crystal	case	theory	remark	result
Fe_Ti–V_O defect complex at the 180° (110) domain wall in tetragonal PbTiO₃	with the a and b lattice parameters set to those of SrTiO₃, net charge +1, defect at (0.5, 0.5, 0.5) and (0.5, 0.5, 0) in non-polar parent-cell coordinates, 91 Å² wall area per defect	PBEsol on r²SCAN+rVV10 geometries	not checked against measurements; the wall slides freely from some places; uncorrected for its images' field, which can attract the wall	defect–domain-wall binding energy (positive = attractive) 0.169 eV
Sr_Hf defect at the head-to-tail 90° (011) domain wall in Pca21 HfO₂	one defect of charge -2 per 74 Å² of twin boundary, at (0, 0, 0) in the nonpolar parent cell, b and c swapped across the boundary by (a,c,b)	LDA on r²SCAN+rVV10 geometries	not checked against measurements; the periodic cell distorts the wall's potential step; the wall slides freely from some places; the wall is held partway through a step, so it depends on the defects' spacing; uncorrected for its images' field, which can attract the wall	defect–domain-wall binding energy (positive = attractive) 0.184 eV
Y_Hf at the 180° domain wall on (010) in polar orthorhombic Hf₀.₅Zr₀.₅O₂ (space group Pca2_1)	tetragonal pattern kept, polar layers in register, cations ordered in planes alternating along c, -1% biaxial strain across the polar axis, charge -1, defect at (0, 0, 0) of the non-polar parent cell, one defect per 53 Å² of wall	HSE06 on r²SCAN+rVV10 geometries	not checked against measurements; the wall slides freely from some places; the wall is held partway through a step, so it depends on the defects' spacing; uncorrected for its images' field, which can attract the wall	defect–domain-wall binding energy (positive = attractive) 0.210 eV
substitutional Al on the Zr site with a paired O vacancy at the 180° domain boundary on the (010) plane in polar Pca2₁ ZrO₂	Pbca-type DW (tetragonal-mode reversal, no polar-layer shift), charge state +1, complex at (0, 0, 0) and (-0.25, -0.25, -0.25) of the nonpolar parent, 3-coordinate O site, 54 Å² of DW per complex	PBEsol on r²SCAN+rVV10 geometries	not checked against measurements; the defect partly reverses its neighbours; the defect changes its form as the wall passes; a layer can be half reversed, so the wall's places are only nominal; a lower form, in which an atom hops or much of the host moves, isn't counted; uncorrected for its images' field, which can attract the wall	defect–domain-wall binding energy (positive = attractive) -0.072 eV
Sc_Ti at the 180° (100) domain wall in tetragonal BaTiO₃	pseudomorphic to SrTiO₃, q = -1, defect coordinates (0.5, 0.5, 0.5) referred to the non-polar parent structure, defect coverage of one per 65 Å² of wall	LDA on r²SCAN+rVV10 geometries	not checked against measurements; uncorrected for its images' field, which can attract the wall	defect–domain-wall binding energy (positive = attractive) 0.031 eV; absolute energy difference between the two domains 0.001 eV
Zr substituting for Al at the 180° domain wall on (21-30) in wurtzite AlN	IDB* inversion domain boundary, kinks every 2½ unit cells, wall step by motion of these kinks, defect charge +1, 1 defect per 123 Å² of wall	r²SCAN+rVV10	not checked against measurements; uncorrected for its images' field, which can attract the wall	defect–domain-wall binding energy (positive = attractive) 0.066 eV; absolute energy difference between the two domains 0.000 eV